Calculated properties

Task: estimate the DFT (r2SCAN) result for TiMo₃N₄ in P2/m (under biaxial strain of -2.4% in the (100) plane, other dimensions fixed).
Answer: mean nearest-neighbour (NN) spacing 2.112 Å, distance from nitrogen to the closest atom in its first coordination shell 2.094 Å and maximum first-shell N–neighbour separation r_max 2.166 Å

Task: estimate the DFT (PBE) result for Ni₄GeSi₃ in Pm ([001]–[100] shear strain: +3.38%).
Answer: mean nearest-neighbour (NN) spacing 2.305 Å, distance from silicon to the closest atom in its first coordination shell 2.265 Å and maximum first-shell Si–neighbour separation r_max 2.767 Å

Task: estimate the DFT (PBE) result for HfZr2NbO8 in Pmm2 (+1.6% uniaxial strain along [001], other dimensions held).
Answer: mean nearest-neighbour (NN) spacing 2.060 Å, distance from hafnium to the closest atom in its first coordination shell 2.061 Å and maximum first-shell Hf–neighbour separation r_max 2.064 Å

Task: estimate the DFT (PBE) result for HfCrNbN₃ in I4mm (at the lattice parameters of HfTiNbN₃).
Answer: mean nearest-neighbour (NN) spacing 2.097 Å and Cr-site bond length averaged over the 6 nearest neighbours 2.211 Å

Q: What does DFT (PBE) give for Mn2SeTe in P-6m2 (+2.4% biaxial strain in the (0001) plane, other dimensions held)?
A: The mean nearest-neighbour (NN) spacing is 2.780 Å, the distance from tellurium to the closest atom in its first coordination shell is 2.868 Å and the maximum first-shell Te–neighbour separation r_max is 2.868 Å.

Task: estimate the r2SCAN+D3(BJ) result for As₂S₂Te in I4₁md (at the lattice parameters of Sb₂S₂Te).
Answer: mean nearest-neighbour (NN) spacing 2.375 Å and As-site bond length averaged over the 2 nearest neighbours 2.281 Å

Q: What does DFT (PBEsol) give for Ti₃PtAl₄ in Pm (at the lattice parameters of Ti₃PtSi₄)?
A: The mean nearest-neighbour (NN) spacing is 2.493 Å and the Al-site bond length averaged over the 9 nearest neighbours is 2.568 Å.

Q: What does DFT (PBE) give for a sheet of SnBiSbSe4?
A: The mean nearest-neighbour (NN) spacing is 2.912 Å, the height difference Δz between the highest and lowest atoms is 10.50 Å, the cell length a is 4.165 Å and the average first-shell bond length around the Se site is 2.977 Å.

Task: estimate the DFT (PBEsol) result for FeRhGe in P6̄2m ([112̄0]–[11̄00] shear strain: +4.5%).
Answer: mean nearest-neighbour (NN) spacing 2.450 Å, distance from germanium to the closest atom in its first coordination shell 2.380 Å and maximum first-shell Ge–neighbour separation r_max 2.664 Å

Task: estimate the DFT (PBEsol) result for a 2D sheet of WS₂ (both in-plane lattice constants changed by -0.5%).
Answer: mean nearest-neighbour (NN) spacing 2.396 Å, height difference Δz between the highest and lowest atoms 3.147 Å, distance from tungsten to the closest atom in its first coordination shell 2.396 Å and maximum first-shell W–neighbour separation r_max 2.396 Å

Q: What does DFT (PBEsol) give for Rb₄Au₆S₅ in P31m (at the lattice parameters of Cs₄Au₆S₅)?
A: The mean nearest-neighbour (NN) spacing is 2.611 Å and the average first-shell bond length around the Rb site is 3.850 Å.

Q: What does r2SCAN+D3(BJ) give for Zr₄SSe₇ in Pm (at the lattice parameters of Sn₄SSe₇)?
A: The mean nearest-neighbour (NN) spacing is 2.665 Å and the Zr-site bond length averaged over the 6 nearest neighbours is 2.682 Å.

Q: What does DFT (PBEsol) give for LaSi₂ in P6/mmm (at the lattice parameters of LaGa₂)?
A: The mean nearest-neighbour (NN) spacing is 2.744 Å and the Si-site bond length averaged over the 3 nearest neighbours is 2.467 Å.

Task: estimate the DFT (PBE) result for VMnFe₄ in P6̄m2 (at the lattice parameters of NbMnFe₄) (remark: doubtful).
Answer: mean nearest-neighbour (NN) spacing 2.480 Å and V-site bond length averaged over the 16 nearest neighbours 2.823 Å

Task: estimate the rVV10 result for PdPtS₄O₁₀ in P1̄ (at the lattice parameters of PdPtSe₄O₁₀).
Answer: mean nearest-neighbour (NN) spacing 1.621 Å and S-site bond length averaged over the 3 nearest neighbours 1.595 Å

Q: What does PBE+D3(BJ) give for TiSSe in P6̄m2 (at the lattice parameters of MoSSe)?
A: The mean nearest-neighbour (NN) spacing is 2.444 Å and the Ti-site bond length averaged over the 6 nearest neighbours is 2.459 Å.